First-principles data

optB88-vdW//rev-vdW-DF2 gives the dissociation of adsorbed Ni(CH3)Cl into adsorbed NiCl and CH3 on the Al-terminated NiAl(100) surface (remark: this method puts whole depositions too far uphill) a reaction energy for separately adsorbed reactants and products of -0.19 eV.
r²SCAN+rVV10//rev-vdW-DF2 gives the elementary step cyclo[CH(O)CH2CH2CHCHCH2CH2CH]* → cyclo[CCH(O)CH2CH2CHCHCH2CH2]* + H* on the Ir(100) surface (remark: not checked against measurements) a reaction energy for separately adsorbed reactants and products of -1.06 eV.
optB88-vdW//rev-vdW-DF2 gives the dissociation of adsorbed HCHO into adsorbed CH2 and O on PF3-precovered Mo(110) (3.6 PF3 per nm²) (simulation cell of 1.12 nm² in the surface plane) (remark: not checked against measurements) a reaction energy for separately adsorbed reactants and products of -1.56 eV.
optB88-vdW//rev-vdW-DF2 predicts that N2H4(ads) → NH2NH(ads) + H(ads) on Ru(0001) at an O precoverage of 5.9 nm⁻² (simulation cell of 1.02 nm² in the surface plane) (remark: not checked against measurements) has a reaction energy for separately adsorbed reactants and products of -0.15 eV.
RPBE//rev-vdW-DF2 gives dissociation of adsorbed cyclo[CH2CH2CH2CH2CHCH] into adsorbed cyclo[CH2CH2CH2CHCHCH] and adsorbed H on the Si/Ti-terminated C54-TiSi2(131) slab (axis convention a < b < c) (remark: not checked against measurements) a reaction energy for separately adsorbed reactants and products of 0.34 eV.
HSE06-D3(BJ)//r²SCAN+rVV10 predicts that the reaction N-WF3(NH2)2* + NH3 → N-WF2(NH2)3* + HF (co-reactant's ligand exchange; following N-H* + WF6 → N-WF5* + HF and then N-WF5* + NH3 → N-WF4(NH2)* + HF and then N-WF4(NH2)* + NH3 → N-WF3(NH2)2* + HF; the grafted W is bonded to one N of the surface; one surface proton has also moved) on β-Si3N4(0001) terminated with 6.0 NH2 and 6.0 NH groups per nm² (periodic cell with a 1.50 nm² cross section) (remark: not checked against measurements) has a reaction energy with reactants and products at infinite separation of 1.15 eV, a ΔE_rxn (separated reactants → separated products, best site found) of 0.94 eV, an E(adsorbed products before desorption) − E(separated reactants) of -0.15 eV and an energy change on desorption of the product molecule (adsorbed → gas) of 1.31 eV.
PBE0-D3(BJ) on r²SCAN+rVV10 geometries gives the reaction Ge-S + NH3 → Ge-NH2 + H-S of one molecule with one Ge-S bond in GeS2 (amorphous) (one site picked for a low-lying product, d(Ge–S) = 2.42 Å, ∠Ge–S–Ge = 89°, attacked Ge bound to 2 S, leaving S to 2 Ge) (remark: the same calculation in r2SCAN+rVV10 missed its lab check on reaction energies; a learned potential made the glass; other bonds change too; includes a lasting rearrangement of the glass; the search may have missed a lower form) an energy of the product minus that of the free molecule plus the empty glass of -0.03 eV.
r²SCAN+rVV10 gives the reaction SiH2Cl2(g) + H* → SiH2Cl* + HCl(g) (exchange with a surface group; the molecule's Cl atom bonds to the surface group's H atom, and the rest of the molecule stays on the surface) at a surface In atom on H-precovered InN(0001) (θ_H = 0.75 ML, cell area 1.30 nm²) (remark: not checked against measurements; other bonds change too) an energy of the separated products relative to the separated reactants of 0.53 eV, an energy of reaction from isolated reactants to adsorbed products, before any product desorbs of -0.28 eV and an energy needed to release the adsorbed product into the gas phase of 0.82 eV.
rev-vdW-DF2 gives SiH2I2* → SiH2I* + I* on the Mo/Si-terminated (110) surface of tetragonal MoSi2 (remark: not checked against measurements) a reaction energy for separately adsorbed reactants and products of -0.01 eV.
optB88-vdW//rev-vdW-DF2 predicts that the elementary step *HCN → *CH + *N over Sc/Si-terminated ScSi(010) (lattice parameters ordered c < a < b) (remark: not checked against measurements) has a reaction energy for separately adsorbed reactants and products of -0.18 eV.
RPBE//rev-vdW-DF2 predicts that the reaction TaNI4* + H* → TaNI3* + HI* on N-terminated ε-TaN(10-11) (remark: this method puts whole depositions too far uphill) has a reaction energy for separately adsorbed reactants and products of 0.93 eV.
rev-vdW-DF2 predicts that the reaction Zr(MeCp)2* → Zr(cyclo[C(CH2)CHCHCHCH])(MeCp)* + H* on Al-terminated D023-ZrAl3(110) (remark: this method puts whole depositions too far uphill) has a reaction energy for separately adsorbed reactants and products of 0.45 eV.
r²SCAN+rVV10//rev-vdW-DF2 predicts that loss of a C atom from CCHCCCHCHCC* to the Rh(100) surface, leaving CHCCCHCHCC* + C* (remark: not checked against measurements) has a reaction energy for separately adsorbed reactants and products of -0.80 eV.
HSE06-D3(BJ)//r²SCAN+rVV10 predicts that the etch step (*GeH)(*Si)2Si(OH) + HBr(g) → (*Si)2SiBr(OH) + *GeH2 (HBr breaking the Si-Ge dimer bond) on mixed OH/H termination of Si0.5Ge0.5(100), with OH on the dimer Si and H on the dimer Ge, on alternate sides of the row (initial-state d(Si–O) = 1.66 Å, d(Si–Si) = 2.35, 2.37 Å, d(Si–Ge) = 2.47 Å, 1.22 nm² surface cell) (remark: not checked against measurements; one random arrangement of the alloy) has a product energy with respect to the separated reactants of -1.12 eV.
r²SCAN+rVV10//rev-vdW-DF2 gives the reaction of adsorbed N,N'-diisopropylacetamidinate with adsorbed HCOOH to give adsorbed N,N'-diisopropylacetamidine and adsorbed HCOO on Co(0001) (HiPr-amd: N,N'-diisopropylacetamidine, iPr-amd: N,N'-diisopropylacetamidinate) (remark: not checked against measurements) a reaction energy for separately adsorbed reactants and products of -0.28 eV.
rev-vdW-DF2 on r²SCAN+rVV10 geometries predicts that the reaction Si-O + H2 → Si-H + H-O of one molecule with one Si-O bond in MgSiO3 (amorphous) (for cleavage of one typical Si–O bond of length 1.73 Å, Si center bound to 4 O, departing O bound to 2 Si and 1 Mg, angles at O of 94° and 158° to the bond) (remark: the same calculation in r2SCAN+rVV10 missed its lab check on reaction energies; a learned potential made the glass; other bonds change too; the search is unsure in glasses with a metal) has an energy of the product minus that of the free molecule plus the empty glass of 1.92 eV.